{"formula": "CoCp(CO)2 adsorbed on Si(111), with one CH3 on each top Si atom", "case": "molecular adsorption, coverage 0.87 nm⁻²", "xc": "r²SCAN+rVV10", "minimum nonbonded O(ads)···H(surf) distance [angstrom]": 2.75, "largest change in cobalt-carbon bond length on adsorption [angstrom]": -0.040, "largest Δd(C-C) on adsorption [angstrom]": -0.036}